When orthorhombic La₂TaNbN₅ in Cmc2₁ is calculated with r2SCAN, the reflectance (450 nm) is 32 %, the reflectance (550 nm) is 28 %, the reflectance (633 nm) is 23 % and the reflectance (650 nm) is 22 %.
We ran r2SCAN on monoclinic Ni₄PdSe₈ in C2/m and found that its reflectance (450 nm) is 52 %, its reflectance (550 nm) is 57 %, its reflectance (633 nm) is 61 % and its reflectance (650 nm) is 62 %.
We ran r2SCAN+rVV10 on orthorhombic LaPTe in Pnma and found that its reflectance (450 nm) is 43 %, its reflectance (550 nm) is 38 %, its reflectance (633 nm) is 38 % and its reflectance (650 nm) is 38 %.
When PtGaO2 in R-3m is calculated with r2SCAN, the reflectance (450 nm) is 31 %, the reflectance (550 nm) is 27 %, the reflectance (633 nm) is 36 % and the reflectance (650 nm) is 38 %.
We ran r2SCAN on tetragonal ZrNb₂ in I4/mmm and found that its reflectance (450 nm) is 53 %, its reflectance (550 nm) is 58 %, its reflectance (633 nm) is 62 % and its reflectance (650 nm) is 63 %.
We ran r2SCAN on Sc2Ni6Si in P-3m1 and found that its reflectance (450 nm) is 58 %, its reflectance (550 nm) is 59 %, its reflectance (633 nm) is 62 % and its reflectance (650 nm) is 62 %.
We ran r2SCAN on rhombohedral BaCu₂In in R3̄m and found that its reflectance (450 nm) is 35 %, its reflectance (550 nm) is 55 %, its reflectance (633 nm) is 65 % and its reflectance (650 nm) is 65 %.
When rhombohedral Sc₄Pd₂CuZn in R3̄m is calculated with r2SCAN, the reflectance (450 nm) is 26 %, the reflectance (550 nm) is 33 %, the reflectance (633 nm) is 52 % and the reflectance (650 nm) is 54 %.
When ScPtZnIn in F-43m is calculated with r2SCAN, the reflectance (450 nm) is 43 %, the reflectance (550 nm) is 51 %, the reflectance (633 nm) is 55 % and the reflectance (650 nm) is 58 %.
We ran r2SCAN on tetragonal Ba₂Au₅Ga₃ in P4̄m2 and found that its reflectance (450 nm) is 56 %, its reflectance (550 nm) is 60 %, its reflectance (633 nm) is 66 % and its reflectance (650 nm) is 66 %.
We ran r2SCAN on hexagonal TiRhPd in P6₃/mmc and found that its reflectance (450 nm) is 58 %, its reflectance (550 nm) is 63 %, its reflectance (633 nm) is 60 % and its reflectance (650 nm) is 59 %.
We ran r2SCAN on monoclinic Mg₃In₂Ga₂ in C2/m and found that its reflectance (450 nm) is 85 %, its reflectance (550 nm) is 84 %, its reflectance (633 nm) is 83 % and its reflectance (650 nm) is 84 %.
When orthorhombic BaRh in Pnma is calculated with r2SCAN, the reflectance (450 nm) is 48 %, the reflectance (550 nm) is 52 %, the reflectance (633 nm) is 52 % and the reflectance (650 nm) is 52 %.
We ran r2SCAN on tetragonal Pd₁₅Sn₄Sb in P4/mmm and found that its reflectance (450 nm) is 64 %, its reflectance (550 nm) is 68 %, its reflectance (633 nm) is 67 % and its reflectance (650 nm) is 67 %.
We ran r2SCAN on orthorhombic Mg₈Ni₂In₃ in Cmmm and found that its reflectance (450 nm) is 70 %, its reflectance (550 nm) is 70 %, its reflectance (633 nm) is 69 % and its reflectance (650 nm) is 69 %.
When ZrIrGe2 in Immm is calculated with r2SCAN, the reflectance (450 nm) is 48 %, the reflectance (550 nm) is 50 %, the reflectance (633 nm) is 49 % and the reflectance (650 nm) is 48 %.
When cubic NbFeNiAl in F4̄3m is calculated with r2SCAN, the reflectance (450 nm) is 55 %, the reflectance (550 nm) is 52 %, the reflectance (633 nm) is 53 % and the reflectance (650 nm) is 54 %.
When hexagonal TiMoGaC in P6₃mc is calculated with r2SCAN, the reflectance (450 nm) is 51 %, the reflectance (550 nm) is 47 %, the reflectance (633 nm) is 48 % and the reflectance (650 nm) is 49 %.
We ran r2SCAN on monoclinic La₂Co₂SnGeC in Cm and found that its reflectance (450 nm) is 44 %, its reflectance (550 nm) is 45 %, its reflectance (633 nm) is 48 % and its reflectance (650 nm) is 48 %.
We ran r2SCAN on cubic Zr₂FeCu in Fm3̄m and found that its reflectance (450 nm) is 46 %, its reflectance (550 nm) is 46 %, its reflectance (633 nm) is 49 % and its reflectance (650 nm) is 49 %.
When orthorhombic PdAu₅In₂ in Pbam is calculated with r2SCAN, the reflectance (450 nm) is 53 %, the reflectance (550 nm) is 58 %, the reflectance (633 nm) is 61 % and the reflectance (650 nm) is 62 %.
We ran r2SCAN on Ca3Pd8Bi in R3m and found that its reflectance (450 nm) is 50 %, its reflectance (550 nm) is 55 %, its reflectance (633 nm) is 58 % and its reflectance (650 nm) is 59 %.
When hexagonal EuNi₅ in P6/mmm is calculated with r2SCAN, the reflectance (450 nm) is 58 %, the reflectance (550 nm) is 61 %, the reflectance (633 nm) is 62 % and the reflectance (650 nm) is 62 %.
When Ag2Zn2Sn in P4/mbm is calculated with r2SCAN, the reflectance (450 nm) is 81 %, the reflectance (550 nm) is 82 %, the reflectance (633 nm) is 83 % and the reflectance (650 nm) is 83 %.
We ran r2SCAN on tetragonal KPt₄Ge₄ in I422 and found that its reflectance (450 nm) is 49 %, its reflectance (550 nm) is 53 %, its reflectance (633 nm) is 46 % and its reflectance (650 nm) is 45 %.
We ran r2SCAN on orthorhombic Y₄GaAlO in Cmcm and found that its reflectance (450 nm) is 47 %, its reflectance (550 nm) is 47 %, its reflectance (633 nm) is 52 % and its reflectance (650 nm) is 52 %.
We ran r2SCAN on cubic MnNi₇ in Fm3̄m and found that its reflectance (450 nm) is 59 %, its reflectance (550 nm) is 62 %, its reflectance (633 nm) is 63 % and its reflectance (650 nm) is 65 %.
When orthorhombic CaMg₄Zn in Pmma is calculated with r2SCAN, the reflectance (450 nm) is 80 %, the reflectance (550 nm) is 79 %, the reflectance (633 nm) is 79 % and the reflectance (650 nm) is 79 %.
When CaYAuSi3 in Fmmm is calculated with r2SCAN, the reflectance (450 nm) is 47 %, the reflectance (550 nm) is 44 %, the reflectance (633 nm) is 45 % and the reflectance (650 nm) is 45 %.
When tetragonal YRhPdGe₂ in P4/nmm is calculated with r2SCAN, the reflectance (450 nm) is 45 %, the reflectance (550 nm) is 49 %, the reflectance (633 nm) is 55 % and the reflectance (650 nm) is 57 %.
When tetragonal Mg₅Rh₄Pd in P4/mmm is calculated with r2SCAN, the reflectance (450 nm) is 53 %, the reflectance (550 nm) is 59 %, the reflectance (633 nm) is 62 % and the reflectance (650 nm) is 61 %.
When orthorhombic Ca₂Zn₃Al in Fmmm is calculated with r2SCAN, the reflectance (450 nm) is 59 %, the reflectance (550 nm) is 67 %, the reflectance (633 nm) is 72 % and the reflectance (650 nm) is 76 %.